{"compound": "α-cristobalite SiO2(101) with 4.9 single silanols per nm²", "system": "band of the Si-O stretch of OH bonded to Si (mixed with the bend of OH bonded to Si; motion of the slab's own bonds; 5 modes per cell) at the reacting site before the step O-H* + Hf(MeCp)2Me(OMe) → O-Hf(MeCp)2(OMe)* + CH4, 1.6 nm² cell", "method": "r2SCAN+rVV10", "mean length of the bonds involved in the stretch [Å]": 1.630, "bond-projected interatomic force constant in Cartesian coordinates [eV/Å²]": 26.4, "fraction of the band's vibrational character from the assigned motion [%]": 51}
{"compound": "OH/H-terminated GaAs(110) (one OH on each surface Ga, one H on each surface As)", "system": "band of the symmetric C-H stretch of CH3 bonded to Si (3 modes per cell) at the reacting site after the step O-H* + SiMe3(NMe2) → O-SiMe3* + HNMe2, cell area 1.4 nm²", "method": "rev-vdW-DF2", "remark": "the product may have lower forms", "mean length of the bonds involved in the stretch [Å]": 1.104}